Computed values

Calculations on the (110) surface of Mg3ZnTe4 in P-43m with DD-RSH-CAM, as a correction to r2SCAN+rVV10 yield an ionisation energy (DD-RSH-CAM) of 6.52 eV and an EA (DD-RSH-CAM) of 3.06 eV.